| Crystal | Case | Functional | Remark | Result |
|---|---|---|---|---|
| Re ad-cluster of 4 atoms on Cu(100) | most favorable adsorption geometry found, cluster unreacted with the surface | RPBE | the same calculation in r2SCAN+rVV10 missed its lab check | −E_form per atom of the adsorbed cluster, relative to isolated adatoms (positive = stable) 2.28 eV; E_(N−1) + E_1 − E_N (adsorbed clusters and isolated adatom) 4.24 eV; per-atom energy with the bulk metal as zero 2.08 eV; binding energy per atom relative to free atoms (positive = bound) 4.96 eV; E_frag (2 + 2 atoms, fragments adsorbed) 3.73 eV |
| cluster of 4 Sn atoms on a MoTe2 monolayer | most favorable adsorption geometry found, cluster unreacted with the surface | r2SCAN+rVV10 | this method missed its lab check | −E_form per atom of the adsorbed cluster, relative to isolated adatoms (positive = stable) 1.33 eV; E_(N−1) + E_1 − E_N (adsorbed clusters and isolated adatom) 1.86 eV; binding energy per atom relative to free atoms (positive = bound) 2.53 eV; E_frag (2 + 2 atoms, fragments adsorbed) 2.18 eV |
| Bi_4 on hydroxylated m-HfO2(-111) (2.3 terminal and 2.3 bridging OH groups per nm²) | most favorable adsorption geometry found, cluster unreacted with the surface | rev-vdW-DF2 | the same calculation in r2SCAN+rVV10 missed its lab check | −E_form per atom of the adsorbed cluster, relative to isolated adatoms (positive = stable) 1.63 eV; E_(N−1) + E_1 − E_N (adsorbed clusters and isolated adatom) 2.65 eV; binding energy per atom relative to free atoms (positive = bound) 2.43 eV; E_frag (2 + 2 atoms, fragments adsorbed) 2.12 eV |
| Zn_5 cluster on TiN(111) with NH at 100% of the next-layer N sites | most favorable adsorption geometry found, cluster unreacted with the surface | DFT-PBEsol | the same calculation in r2SCAN+rVV10 missed its lab check; an idealized termination | −E_form per atom of the adsorbed cluster, relative to isolated adatoms (positive = stable) 0.47 eV; E_(N−1) + E_1 − E_N (adsorbed clusters and isolated adatom) 0.68 eV; per-atom energy with the bulk metal as zero 0.98 eV; binding energy per atom relative to free atoms (positive = bound) 0.60 eV |
| 2-atom Ir cluster on Si(100)-(2×1):Cl with one Cl on each dimer atom | most stable structure found, including reactions with the surface | HSE06+D3(BJ)//r2SCAN+rVV10 | the same calculation in r2SCAN+rVV10 missed its lab check; an atom lies within the surface; the lowest form lies wholly beneath the top layer; it reacts with the surface, and a lower structure may well be missing | −E_form per atom of the adsorbed cluster, relative to isolated adatoms (positive = stable) 0.82 eV |
| Ni ad-cluster of 3 atoms on Ir(111) | most favorable adsorption geometry found, cluster unreacted with the surface | RPBE | the same calculation in r2SCAN+rVV10 missed its lab check | −E_form per atom of the adsorbed cluster, relative to isolated adatoms (positive = stable) 0.18 eV; E_(N−1) + E_1 − E_N (adsorbed clusters and isolated adatom) 0.41 eV; per-atom energy with the bulk metal as zero 0.44 eV; binding energy per atom relative to free atoms (positive = bound) 3.69 eV |
| m-WO3(001)-supported W_4 cluster (bare support) | most favorable adsorption geometry found, cluster unreacted with the surface | r2SCAN+rVV10 | this method missed its lab check; may include a change of the surface itself; an atom lies within the surface; rests on an intact structure that is metastable against reacting with the surface | −E_form per atom of the adsorbed cluster, relative to isolated adatoms (positive = stable) -0.50 eV; E_(N−1) + E_1 − E_N (adsorbed clusters and isolated adatom) -0.43 eV; per-atom energy with the bulk metal as zero 2.33 eV; binding energy per atom relative to free atoms (positive = bound) 6.02 eV |
| 5-atom iron cluster supported on the bare (10-10) surface of wurtzite ZnO | most favorable adsorption geometry found, cluster unreacted with the surface | r2SCAN+rVV10 | this method missed its lab check | −E_form per atom of the adsorbed cluster, relative to isolated adatoms (positive = stable) 0.70 eV; E_(N−1) + E_1 − E_N (adsorbed clusters and isolated adatom) 1.13 eV; per-atom energy with the bulk metal as zero 1.56 eV; binding energy per atom relative to free atoms (positive = bound) 3.33 eV |